Relaxed structures from a DFT study of a Ga vacancy near the interface of HfO2 on GaN(0001)

They can include metastable forms and reference structures, such as a clean host or a free molecule. Learned potentials proposed many of the starting structures, and made any amorphous part.

A periodic cell (Ga149H8Hf72N150O146, charge +3), relaxed in HSE06:
525
Lattice="11.037 11.47 0 -11.92 11.47 0 0.3635 -0.1144 23.3649" pbc="T T T"
N 0.723 1.526 0.099
N -2.543 2.662 0.146
O 2.809 3.763 0.087
N 4.808 6.444 0.135
N -1.224 7.984 0.12
N -10.466 10.224 0.077
N 0.982 10.375 0.077
N -5.155 11.91 0.087
N 6.275 11.926 0.053
N -2.942 14.144 0.12
N -6.088 14.935 0.078
N 5.32 14.935 0.124
N -0.945 16.247 0.144
N -1.673 19.384 0.092
N -6.61 6.436 0.224
N 1.94 7.501 0.237
N -4.477 8.661 0.224
N 6.999 8.661 0.195
N -7.31 9.352 0.224
N 4.211 9.436 0.171
N 0.178 13.297 0.244
N 2.141 15.494 0.158
N 1.394 18.496 0.151
N -3.445 5.662 0.321
N -2.113 11.039 0.267
N 9.344 10.977 0.295
N -8.187 12.43 0.303
N -3.919 17.16 0.288
N 3.236 12.523 0.381
Ga -0.696 2.725 0.662
N 0.094 5.38 0.687
Ga -2.675 9.217 0.686
Ga 2.816 10.664 0.749
Ga 0.123 19.882 0.706
Ga -3.104 20.582 0.719
Ga 4.439 4.622 0.781
Ga 0.53 8.597 0.798
Ga 5.857 10.121 0.84
Ga -8.661 10.594 0.753
Ga 8.019 12.342 0.783
Ga -3.408 12.394 0.815
Ga -6.479 13.144 0.834
Ga -4.325 15.315 0.823
Ga 3.922 16.102 0.784
Ga 0.819 16.757 0.84
Ga -2.092 17.62 0.832
Ga -3.97 3.828 0.865
Ga -5.64 10.097 0.853
Ga -0.302 11.577 0.908
Ga 4.961 13.162 0.864
Ga -1.192 14.486 0.903
Ga 3.083 19.106 0.934
Ga -1.85 6.452 1
Ga -4.884 6.911 1.001
Ga 6.63 6.899 0.956
Ga 3.619 7.773 1.015
Ga -11.777 11.342 0.96
Ga -9.571 13.598 0.955
Ga 1.849 13.748 1.002
N -0.756 3.067 2.632
N 4.456 4.617 2.731
N -2.595 9.205 2.706
N 8.884 9.179 2.708
N -8.744 10.71 2.739
N 2.738 10.716 2.746
N 8.039 12.278 2.733
N 0.072 19.899 2.702
N -3.901 3.864 2.795
N -1.723 6.173 2.845
N 0.492 8.482 2.762
N -5.654 10.02 2.801
N 5.838 10.026 2.791
N -11.84 11.461 2.842
N -0.365 11.497 2.829
N -3.443 12.288 2.763
N -6.528 13.056 2.77
N 4.955 13.055 2.798
N -9.619 13.762 2.83
N -1.248 14.539 2.848
N -4.34 15.33 2.778
N 4.004 16.09 2.77
N 0.912 16.826 2.793
N -2.142 17.615 2.783
N 1.376 5.386 2.896
N -4.811 6.905 2.889
N 6.664 6.897 2.852
N -7.912 7.665 2.852
N 3.61 7.696 2.899
N 1.85 13.779 2.908
Ga 0.518 1.804 3.423
Ga -2.536 2.588 3.364
Ga 2.677 4.138 3.393
Ga -0.339 4.862 3.391
Ga 1.791 7.147 3.392
Ga -1.252 7.989 3.443
Ga -4.337 8.725 3.423
Ga 7.132 8.709 3.413
Ga -7.42 9.46 3.413
Ga 4.07 9.491 3.445
Ga -10.487 10.176 3.416
Ga 0.981 10.225 3.433
Ga -2.145 10.976 3.403
Ga 9.318 10.952 3.392
Ga -5.2 11.786 3.427
Ga 6.284 11.789 3.429
Ga -8.281 12.479 3.417
Ga 3.19 12.486 3.426
Ga -3.018 14.055 3.447
Ga -6.118 14.841 3.407
Ga 5.351 14.84 3.426
Ga -3.897 17.104 3.444
Ga 1.348 18.614 3.424
Ga -1.697 19.406 3.381
Ga -3.477 5.632 3.49
Ga -6.596 6.383 3.461
Ga 4.893 6.379 3.462
Ga 0.065 13.273 3.486
Ga 2.259 15.584 3.454
Ga -0.838 16.329 3.454
N -2.561 2.561 5.33
N 9.333 10.957 5.34
N -1.704 19.388 5.347
N 0.5 1.797 5.36
N 2.724 4.085 5.37
N -0.409 4.844 5.37
N -3.471 5.629 5.413
N -6.566 6.39 5.397
N 4.918 6.383 5.396
N 1.817 7.173 5.384
N -1.266 7.931 5.384
N -4.341 8.688 5.375
N 7.135 8.681 5.365
N -7.428 9.437 5.363
N 4.057 9.456 5.386
N -10.519 10.188 5.362
N 0.956 10.215 5.385
N -2.145 10.967 5.362
N -5.214 11.745 5.369
N 6.273 11.745 5.367
N -8.304 12.485 5.356
N 3.173 12.491 5.372
N 0.055 13.27 5.421
N -3.022 14.033 5.4
N -6.108 14.809 5.354
N 5.37 14.811 5.368
N 2.266 15.574 5.399
N -0.83 16.326 5.406
N -3.906 17.097 5.39
N 1.369 18.613 5.378
Ga 0.064 -0.003 5.965
Ga 2.283 2.301 5.961
Ga -0.816 3.075 6.016
Ga -3.89 3.828 5.993
Ga 4.479 4.598 5.996
Ga 1.379 5.37 5.955
Ga -1.696 6.14 6.016
Ga -4.801 6.912 6.024
Ga 6.684 6.904 6.016
Ga -7.899 7.662 6.003
Ga 3.582 7.668 5.997
Ga 0.502 8.429 6.02
Ga -2.588 9.196 6.036
Ga 8.895 9.182 6.01
Ga -5.668 9.956 6
Ga 5.82 9.957 6.006
Ga -8.752 10.701 5.99
Ga 2.724 10.712 6.012
Ga -0.383 11.477 6.011
Ga -3.454 12.241 6.02
Ga 8.036 12.246 5.988
Ga -6.539 13.016 5.979
Ga 4.94 13.012 5.976
Ga 1.838 13.769 5.987
Ga -4.347 15.31 6.012
Ga 4.04 16.076 6.007
Ga 0.933 16.836 6.031
Ga -2.143 17.613 6.023
Ga 0.049 19.882 6.012
Ga -1.262 14.547 6.052
N 2.278 2.284 7.909
N -3.885 3.819 7.944
N 4.493 4.592 7.938
N 1.374 5.351 7.947
N -5.677 9.934 7.948
N -8.759 10.69 7.934
N 11.097 11.461 7.916
N 8.031 12.218 7.944
N -6.534 12.994 7.92
N 4.945 12.988 7.911
N 1.835 13.756 7.929
N 4.048 16.061 7.944
N -0.814 3.056 7.985
N -1.708 6.132 7.975
N -4.806 6.898 7.98
N 6.682 6.897 7.975
N 3.582 7.65 7.96
N 0.48 8.409 7.977
N -2.591 9.182 7.988
N 8.894 9.174 7.967
N 5.809 9.934 7.953
N 2.717 10.695 7.956
N -0.386 11.474 7.961
N -3.456 12.218 7.976
N -1.259 14.536 8.026
N -4.343 15.294 7.965
N 0.933 16.82 7.99
N -2.149 17.595 7.982
N 3.134 19.116 7.959
N 0.041 19.867 7.966
Ga 0.526 1.756 8.546
Ga 2.724 4.072 8.508
Ga -8.303 12.484 8.512
Ga 3.177 12.492 8.527
Ga 5.372 14.768 8.525
Ga 2.284 15.532 8.538
Ga 0.501 21.661 8.539
Ga -0.392 4.862 8.595
Ga -3.476 5.617 8.581
Ga 4.906 6.379 8.577
Ga 1.815 7.138 8.572
Ga -1.285 7.907 8.644
Ga -4.355 8.684 8.634
Ga 7.131 8.682 8.625
Ga -7.432 9.422 8.586
Ga 4.048 9.425 8.589
Ga 0.939 10.198 8.563
Ga -2.128 10.949 8.637
Ga 9.354 10.945 8.605
Ga -5.232 11.705 8.58
Ga 6.256 11.712 8.561
Ga 0.089 13.24 8.595
Ga -3.04 13.999 8.595
Ga 8.448 13.991 8.573
Ga -6.117 14.774 8.552
Ga -0.835 16.337 8.642
Ga -3.917 17.086 8.594
Ga 4.458 17.846 8.59
Ga 1.377 18.609 8.599
Ga -1.725 19.371 8.641
N -8.288 12.479 10.441
N 3.199 12.488 10.448
N 5.381 14.745 10.45
N 0.552 1.741 10.515
N 2.759 4.05 10.459
N -3.503 5.603 10.538
N 4.879 6.373 10.541
N -7.446 9.412 10.544
N 0.938 10.19 10.499
N -5.233 11.68 10.527
N 6.26 11.695 10.506
N -6.12 14.756 10.496
N 2.311 15.504 10.473
N -3.938 17.071 10.548
N 0.502 21.65 10.474
N -0.404 4.848 10.6
N 1.791 7.116 10.559
N -1.294 7.895 10.61
N -4.368 8.682 10.588
N 7.118 8.687 10.583
N 4.035 9.416 10.556
N -2.106 10.942 10.599
N 9.376 10.936 10.57
N 0.117 13.237 10.573
N -3.052 13.973 10.579
N 8.441 13.958 10.557
N 4.425 17.829 10.551
N 1.356 18.584 10.577
N -1.732 19.355 10.601
N -0.831 16.331 10.653
Ga 2.337 2.267 11.028
Ga -0.798 3.018 11.02
Ga -8.771 10.712 11.047
Ga 2.709 10.726 11.047
Ga 7.107 15.274 11.047
Ga 4.512 4.571 11.104
Ga 1.42 5.281 11.051
Ga -4.829 6.898 11.129
Ga 6.665 6.899 11.122
Ga 0.473 8.439 11.115
Ga -3.486 12.144 11.146
Ga 8.003 12.133 11.138
Ga -6.539 12.971 11.131
Ga 4.952 12.983 11.127
Ga 1.923 13.739 11.115
Ga -1.255 14.502 11.062
Ga -4.384 15.284 11.093
Ga 4.071 16.002 11.092
Ga 1.012 16.749 11.1
Ga 0.032 19.905 11.111
Ga 3.549 7.647 11.169
Ga 5.783 9.969 11.214
Ga -0.341 11.443 11.226
Ga 11.14 11.421 11.196
Ga 3.115 19.124 11.185
Ga -1.775 6.128 11.278
Ga -2.609 9.17 11.335
Ga 8.885 9.167 11.326
Ga -5.71 9.939 11.256
Ga -2.217 17.604 11.309
O -8.922 10.96 12.847
O 2.539 10.997 12.842
O 2.39 2.397 12.939
O -0.84 2.676 12.856
O 1.85 5.172 12.89
H -2.678 9.283 12.898
H 8.873 9.263 12.878
O -6.591 12.821 12.936
O 4.909 12.792 12.925
O -1.345 14.224 12.912
O 7.101 15.175 12.939
O 4.302 15.641 12.913
O 1.569 16.691 12.923
O -5.132 6.859 12.964
O 6.38 6.859 12.966
O 0.679 8.546 13.005
O 2.06 13.814 13.023
O -4.434 15.207 12.984
O -7.232 15.901 13.019
O 0.209 20.022 12.988
O -2.112 6.222 13.078
O 3.401 7.73 13.072
O -5.818 9.912 13.127
O 5.693 10.007 13.099
O -11.549 11.401 13.076
O -0.069 11.49 13.094
O 7.886 12.033 13.079
O -3.611 12.061 13.067
O -2.62 17.701 13.104
O 2.934 19.292 13.081
Hf 8.4 13.91 13.798
Hf 1.515 6.945 13.896
Hf -3.121 13.929 13.852
Hf 1.088 18.439 13.905
Hf 0.615 1.723 13.968
Hf 5.219 8.181 14.04
Hf 0.214 13.329 13.97
Hf 3.055 3.972 14.083
Hf 3.481 12.313 14.111
Hf 5.892 16.529 14.073
Hf -6.365 7.96 14.195
Hf -7.875 12.094 14.172
Hf -5.572 16.603 14.176
Hf -10.179 10.082 14.313
Hf 1.283 10.162 14.29
Hf 2.817 15.726 14.281
Hf -4.513 10.936 14.553
Hf 6.966 11.026 14.634
O 4.188 17.427 14.618
O -0.454 17.367 14.727
O -0.018 5.947 14.885
O 6.975 8.928 14.859
O -2.152 3.955 15.008
Hf -2.101 6.055 14.998
O 4.931 6.344 14.962
O -4.711 8.924 15.014
Hf -2.432 17.539 15.018
O -8.28 10.244 15.11
O -9.899 12.161 15.075
O 1.028 14.83 15.148
O -2.789 15.459 15.08
O 1.396 3.207 15.212
O 3.096 10.493 15.158
O 1.368 12.227 15.178
O -0.985 1.572 15.254
O 2.52 5.624 15.331
O -1.452 13.142 15.329
O -4.115 6.229 15.417
O -7.897 13.884 15.373
O 1.952 17.287 15.439
O 1.63 8.114 15.509
O -6.241 11.696 15.53
O 5.186 11.873 15.457
O -4.093 13.085 15.512
O 7.41 13.171 15.498
O 3.494 13.965 15.466
O 0.99 19.672 15.486
O -0.168 9.975 15.652
O -4.382 17.635 15.687
O -5.776 15.4 15.768
O 5.705 15.458 15.785
O -0.496 21.593 15.809
O -2.944 10.591 15.867
O 8.605 10.6 15.859
O 4.452 8.554 15.965
O -1.87 7.777 16.166
O -7.16 8.212 16.179
O -2.179 19.309 16.265
Hf 0.795 4.813 16.402
Hf 0.268 16.314 16.366
Hf 3.652 6.853 16.534
Hf 7.826 8.667 16.625
Hf -1.139 11.464 16.642
Hf 10.228 11.51 16.615
Hf -5.688 13.542 16.626
Hf -3.623 8.729 16.677
Hf 5.403 13.633 16.692
Hf -2.395 2.919 16.806
Hf 4.253 10.482 16.818
Hf -7.236 10.199 16.861
Hf -9.285 13.481 16.882
Hf -2.408 14.442 16.886
Hf 0.037 8.394 17.002
O 6.334 10.106 17.018
O -1.834 16.543 16.954
Hf 2.607 18.395 17.047
O -2.506 5.096 17.083
Hf 1.929 13.588 17.052
O -5.25 9.983 17.237
Hf -0.387 19.992 17.174
O 4.803 5.414 17.299
O 2.366 4.067 17.415
O -0.35 14.683 17.404
O 1.966 15.783 17.409
O 4.245 17.198 17.362
O 0.884 1.278 17.518
O -0.496 3.685 17.487
Hf -4.662 5.267 17.499
Hf -5.107 16.728 17.513
O 0.166 6.319 17.578
O -8.344 11.804 17.623
O 0.415 12.348 17.649
O -4.276 14.775 17.627
O 0.244 17.974 17.581
O 2.989 11.894 17.678
O 6.913 14.579 17.743
O -4.388 7.269 17.925
O 6.876 7.376 17.928
O 1.682 20.229 17.879
O 1.633 8.905 18.015
O -0.956 9.934 18.047
O -2.092 12.742 18.017
O 9.319 12.776 17.974
O 3.905 14.165 18.084
O 5.434 12.094 18.206
O -1.223 21.659 18.201
O -5.789 12.34 18.338
O 3.113 6.675 18.54
O -7.883 14.081 18.451
O 4.402 9.504 18.631
O 8.215 9.462 18.628
O -3.295 9.412 18.71
Hf -1.401 5.378 18.751
Hf 3.379 16.059 18.838
Hf 3.725 4.648 18.87
O -7.085 9.878 18.926
Hf -1.506 17.139 18.882
O -3.501 17.188 18.881
Hf -0.051 2.194 19.038
Hf 6.332 10.391 19.073
O 2.623 18.049 19.144
O -1.534 19.145 19.138
Hf -5.043 10.438 19.21
Hf -0.399 13.542 19.197
O -1.439 7.339 19.33
O 1.642 14.036 19.335
O 5.377 16.134 19.255
O -3.291 5.489 19.352
O -6.163 16.178 19.387
Hf 2.822 8.605 19.483
O -1.664 15.2 19.541
Hf -7.531 12.357 19.577
Hf 3.747 12.452 19.602
Hf -8.614 8.805 19.747
Hf -4.004 19.004 19.742
O 1.4 3.355 19.777
O -1.411 3.535 19.78
Hf -3.577 7.455 19.818
Hf -1.764 10.255 19.884
Hf 9.614 10.458 19.892
O 2.545 10.482 20.283
O 7.836 11.534 20.308
O -0.513 11.833 20.343
O -5.068 8.793 20.444
O 6.419 8.82 20.4
O -9.079 10.632 20.391
O -3.491 11.495 20.392
O -0.143 0.744 20.45
O 5.202 11.336 20.617
O 4.952 13.798 20.725
O 1.346 7.249 20.791
O -6.109 11.406 20.782
O -6.302 13.854 20.816
O 0.89 19.252 20.843
O -0.041 9.519 20.879
O 0.889 16.399 20.916
O 3.354 4.712 20.98
O 4.024 7.746 21.048
O 3.458 16.06 20.996
O -2.892 20.244 21.001
O -2.416 8.718 21.124
O -9.079 12.953 21.093
O -1.82 17.375 21.057
O -0.728 21.347 21.104
O -7.51 7.832 21.176
O -3.834 14.779 21.208
Hf -5.556 15.695 21.219
Hf 5.612 15.758 21.163
O -5 17.876 21.236
O -4.695 6.351 21.333
Hf -0.664 7.635 21.287
O 2.412 12.758 21.314
O -0.332 14.128 21.288
O 7.319 14.608 21.253
Hf -1.091 19.313 21.309
O -1.365 5.718 21.422
Hf 1.118 11.1 21.439
Hf 6.525 12.621 21.401
Hf -4.723 12.657 21.473
Hf 2.179 17.77 21.456
Hf 2.048 3.2 21.631
Hf -10.463 11.336 21.587
Hf 1.592 14.614 21.607
Hf -1.82 3.821 21.668
Hf -1.811 15.38 21.653
Hf 2.769 6.521 21.892
Hf -5.741 7.978 22.117
Hf 5.78 8.009 22.073
O 0.081 3.435 22.227
H 9.781 10.863 22.648
H -1.735 11.009 22.62
H -3.216 5.823 22.71
H -7.863 12.43 22.657
H 3.493 12.509 22.734
H -3.649 17.266 22.659
N 1.197 5.409 23.252
